Simulation summary

| crystal | system | theory | remark | result |
|---|---|---|---|---|
| c-BAs | boron vacancy (V_{B}), charge -3 | DFT (r2SCAN) | such values missed their lab check, which had only other elements | B 1s ΔBE (initial state, defective minus perfect crystal, 12-atom average at 3.4 Å from the defect center) -1.29 eV |
| hexagonal BN | complex formed by substitutional oxygen on the nitrogen site and a boron vacancy (O_{N}–V_{B}), at the measured lattice, charge -2 | DFT (r2SCAN) | such values missed their lab check, which had only other elements | B 1s ΔBE (initial state, defective minus perfect crystal, 2-atom average at 1.9 Å from the defect center) -0.76 eV; B 1s initial-state CLS (binding-energy scale, perfect-crystal reference) of one atom at a distance of 2.6 Å from the defect centre -1.44 eV; B 1s initial-state CLS (binding-energy scale, perfect-crystal reference) of one atom at a distance of 2.7 Å from the defect centre -1.41 eV; B 1s ΔBE (initial state, defective minus perfect crystal, 3-atom average at 3.2 Å from the defect center) -1.46 eV; B 1s initial-state CLS (binding-energy scale, perfect-crystal reference) of one atom at a distance of 3.6 Å from the defect centre -1.07 eV |